| compound | system | method | remark | result |
|---|---|---|---|---|
| indium gallium oxide (amorphous, 2 In per 1 Ga) | Ga atom (bonded to 5 O; 2.81 Å from the defect) at an O vacancy holding two H (charge 0; as two H on metals; the missing O was bonded to 2 In and 2 Ga; nearest metals In at 1.9 Å, Ga at 2.1 Å, In at 2.1 Å, Ga at 2.9 Å and Ga at 3.4 Å) | HSE06 on r²SCAN geometries | such values missed their lab check; a learned potential made the glass; includes a lasting rearrangement of the glass | quadrupole coupling C_Q of ⁷¹Ga -21.6 MHz |
| gaseous InMe(SMe) | name: (methanethiolato)(methyl)indium | binary-encounter-Bethe (BEB) theory on G0W0 levels//ωB97X-D3(BJ) | not checked against measurements | electron-impact ionization rate coefficient (Maxwellian electrons, kT = 2 eV) 1e-15 m³/s; electron-impact ionization rate coefficient (Maxwellian electrons, kT = 3 eV) 6.1e-15 m³/s; electron-impact ionization rate coefficient (Maxwellian electrons, kT = 5 eV) 3e-14 m³/s; electron-impact ionization rate coefficient (Maxwellian electrons, kT = 10 eV) 1.3e-13 m³/s |